Compound & System & Method & Remark & Result \\
\hline
process BCl$_{2}$(NSi$_{2}$H$_{6}$)(g) + e⁻ → BCl$_{2}$(g) + NSi$_{2}$H$_{6}$⁺(g, rearranged) + 2e⁻ & - & CCSD(T)//ωB97X-D3(BJ) & not checked against measurements & thermochemical reaction threshold ΔE(0 K) 11.63 eV \\
rupture of the silicon–oxygen bond of the low-k organosilicate model compound Si(CH$_{3}$)$_{3}$-OSiH$_{3}$ by NH$_{3}$ in an aqueous medium & extra explicit waters: 3, etchant: 1 M, mechanism: associative & LC-ωPBE-D3(BJ)/SMD//B3LYP-D4 & this method missed its lab check; in ωB97M-V/SMD it lies below a neighboring minimum, so is no barrier from that side & G(TS1) − G(separated reactants) for Si–N formation at 25 °C 75.4 kJ mol⁻¹ \\
porous OSG low-k dielectric (SiCOH) with Si:CH3 = 3:2 (represented by Si$_{27}$C$_{18}$O$_{45}$H$_{54}$) & reaction Si-O + HF → Si-F + H-O of one molecule with one Si-O bond, single site chosen for low product energy, bond length: 1.63 Å, attacked Si coordination: 3 O + 1 C, leaving O coordination: 2 Si, bond angle at that O: 138° & transition-state theory on r²SCAN+rVV10 & not checked against measurements; the glass is a bond-switching model; may be several orders of magnitude too high; the highest of 2 saddles; no tunnelling or back reaction & log10 of the rate constant in s⁻¹ from the pre-reaction complex at 25 °C -7.4; decadic logarithm of the rate in s⁻¹, normalised per bond, with the dissolved molecules in equilibrium with 1 bar of gas at 25 °C -8.5 \\
gaseous WH2F⁻ & quintet, anion of: fluorodihydridotungsten & PBE0-D3(BJ)//ωB97X-D3(BJ) & the singlet is spin-contaminated, so the true gap may differ much & ΔE(quintet → singlet) excluding zero-point energy 0.72 eV \\